{"formula": "SrIn2Se4", "sg": "Fddd, #70", "case": "Mn_{In} defect, 32h position, fractional coordinates 0.09, 0.0, 0.95", "xc": "r²SCAN+rVV10 with HSE06 band edges", "transition level above valence band (+1/0) [eV]": 0.43, "transition level below conduction band (+1/0) [eV]": 2.12, "transition level above valence band (0/-1) [eV]": 0.91, "transition level below conduction band (0/-1) [eV]": 1.64}
{"formula": "MnAuZn", "sg": "P-62m, #189", "xc": "r²SCAN + SOC", "magnetic anisotropy constant [MJ/m³]": -6.58, "magnetic anisotropy energy [meV per magnetic atom]": -2.0}
{"formula": "La6Au2NS", "sg": "P2_1/c, #14", "xc": "r²SCAN+rVV10", "field gradient Vzz (Au) [×10²¹ V/m²]": 16.2, "field gradient's asymmetry (Au)": 0.46, "quadrupole coupling size (Au) [MHz]": 214, "highest NQR line (Au) [MHz]": 111}
{"formula": "Y3IrTe2", "sg": "Immm", "xc": "r²SCAN+rVV10", "states at Fermi level with spin-orbit coupling [per eV per atom]": 0.55}
{"formula": "Hf2RuPt5", "sg": "Pbam", "xc": "r2SCAN", "field gradient Vzz (Ru) [×10²¹ V/m²]": -3.11, "field gradient's asymmetry (Ru)": 0.05, "quadrupole coupling size (Ru) [MHz]": 34.6, "highest NQR line (Ru) [MHz]": 10.4}
{"formula": "MnPd4Pt", "sg": "Cmmm, #65", "xc": "r²SCAN + SOC", "magnetic anisotropy constant [MJ/m³]": 3.98, "magnetic anisotropy energy [meV per magnetic atom]": 2.2, "magnetic anisotropy field [T]": 13, "magnetic hardness parameter": 2.96, "bound on the energy product [kJ/m³]": 114}
{"formula": "K3Lu(PO4)2", "sg": "P21/m", "case": "at 300 K", "xc": "r2SCAN", "lattice thermal conductivity (a) [W/(m K)]": 0.78, "lattice thermal conductivity (b) [W/(m K)]": 1.7, "lattice thermal conductivity (c) [W/(m K)]": 1.1}
{"formula": "Na5Hf2F13", "sg": "C2/m, #12", "case": "Nb_{Hf} defect", "xc": "r²SCAN with HSE06 band edges", "classical barrier to nonradiative capture (hole capture at charge 0) [eV]": 2.34}
{"formula": "V3NiIr2", "sg": "Cmmm, #65", "xc": "r2SCAN", "quadrupole coupling size (Ir) [MHz]": 100, "highest NQR line (Ir) [MHz]": 50.8}
{"formula": "Co3Ni12Pt", "sg": "P4/mmm, #123", "xc": "r²SCAN + SOC", "magnetic anisotropy constant [MJ/m³]": -0.99, "magnetic anisotropy energy [meV per magnetic atom]": -0.072}
{"formula": "Ti5NbSb2", "sg": "P-4m2, #115", "xc": "r2SCAN", "Curie temperature [K]": 238, "mean field temperature [K]": 314, "Curie Weiss temperature [K]": 310, "spin wave stiffness [meV Å²]": 310, "exchange stiffness [pJ/m]": 3.8}
{"formula": "Co4Ir", "sg": "I4/m, #87", "xc": "r2SCAN", "colour CIELAB (b*)": 3, "colour CIELAB (C*)": 3}
{"formula": "BaNbVO6", "sg": "P3, #143", "xc": "r2SCAN", "hole polaron mass [m_e]": 6.7}
{"formula": "Ra2CeReO6", "sg": "Fm-3m", "xc": "r²SCAN + SOC", "magnetic anisotropy constant [MJ/m³]": 2.56, "magnetic anisotropy energy [meV per magnetic atom]": 2.5}
{"formula": "Sm2(CN2)3", "sg": "C2/m, #12", "case": "600 K", "xc": "r2SCAN", "lattice thermal conductivity within one 100 nm grain (a) [W/(m K)]": 2.4, "lattice thermal conductivity within one 100 nm grain (b) [W/(m K)]": 2.8, "lattice thermal conductivity within one 100 nm grain (c) [W/(m K)]": 5.2}
{"formula": "BaCa(CO3)2", "sg": "P321", "case": "Ba on Ca's site, in the growth that favours it most", "xc": "r²SCAN with HSE06 band edges", "remark": "further charges may be stable", "formation energy with Fermi level in mid gap [eV]": 0.43}
{"formula": "MnRuRhSi", "sg": "F-43m, #216", "xc": "r²SCAN + SOC", "magnetic anisotropy constant [MJ/m³]": -0.038, "magnetic anisotropy energy [meV per magnetic atom]": -0.012}
{"formula": "SrBi6O4(PO4)4", "sg": "P-1, #2", "case": "Sr_{Bi} defect, most favourable growth environment for this defect, position 2i, (x, y, z) = (0.44, 0.79, 0.08)", "xc": "r²SCAN with HSE06 band edges", "remark": "further charges may be stable", "formation energy with Fermi level in mid gap [eV]": -0.14}
{"formula": "Y3MgRhPt2Zn2", "sg": "Amm2, #38", "xc": "r2SCAN", "field gradient Vzz (Pt) [×10²¹ V/m²]": 21.2, "field gradient's asymmetry (Pt)": 0.54}
{"formula": "La5O2NS4", "sg": "C2/m, #12", "case": "F_{S} defect, most favourable growth environment for this defect, position 4i, (x, y, z) = (0.34, 0, 0.76)", "xc": "r²SCAN with HSE06 band edges", "remark": "further charges may be stable", "formation energy with Fermi level in mid gap [eV]": -0.36}
{"formula": "CaPt2Al9", "sg": "I41/amd", "xc": "r2SCAN", "field gradient Vzz (Pt) [×10²¹ V/m²]": 9.76, "field gradient's asymmetry (Pt)": 0.50}
{"formula": "Pt2CuSi4", "sg": "R-3m, #166", "xc": "r2SCAN", "field gradient Vzz (Pt) [×10²¹ V/m²]": 1.88, "field gradient's asymmetry (Pt)": 0.00}
{"formula": "Rb2CuMnS4", "sg": "Fddd", "xc": "r²SCAN+rVV10 shifted to the HSE06 gap", "onset of direct absorption at 10 per μm [eV]": 1.09}
{"formula": "orthorhombic Bi2S3(100)/orthorhombic GdGaO3(001) interface", "xc": "r²SCAN+rVV10 with HSE06 band edges", "remark": "4f levels left out", "conduction offset (film less substrate) [eV]": -2.98}
{"formula": "pyrochlore yttrium dititanate", "sg": "Fd-3m, #227", "case": "with r2SCAN cell and atomic positions", "xc": "G₀W₀@r²SCAN, plus r²SCAN's shift by spin-orbit coupling", "calculated least direct gap [eV]": 4.61}
{"formula": "AgScSe2", "sg": "P-3m1, #164", "case": "Sc_{Ag} defect", "xc": "HSE06", "remark": "further charges may be stable", "transition level above valence band (+2/+1) [eV]": 1.16, "transition level below conduction band (+2/+1) [eV]": 0.36}
{"formula": "tetragonal NbAs(001)/tetragonal BaHCl(001)", "xc": "r²SCAN+rVV10", "remark": "this method failed a lab check: work of separation", "work of separation [J/m²]": 0.28}
{"formula": "La3FeSiS7", "sg": "P6_3, #173", "xc": "r2SCAN", "slowest magnon speed [km/s]": 0.82}
{"formula": "a-Fe-B-C-Cr (25 at.% B, 7 at.% C and 5 at.% Cr, balance Fe)", "xc": "r2SCAN", "remark": "a learned potential made the glass; the density missed its lab check", "mean coordination by solid-angle shells": 11.615, "mean bond length by solid-angle shells [Å]": 2.398}
{"formula": "VAuGa", "sg": "C2/m", "case": "197Au Mössbauer spectrum", "xc": "r2SCAN", "quadrupole splitting (Au) [mm/s]": -2.23, "field gradient Vzz (Au) [×10²¹ V/m²]": -20.4, "field gradient's asymmetry (Au)": 0.41}
{"formula": "Cs2LiAl3F12", "sg": "R-3m, #166", "case": "Si_{Al} defect, in the growth limit that most favours this defect", "xc": "r²SCAN with HSE06 band edges", "formation energy with Fermi level in mid gap [eV]": -0.35}
{"formula": "3R-copper aluminum dioxide", "xc": "GW (G₀W₀@r²SCAN)", "calculated band gap [eV]": 3.42}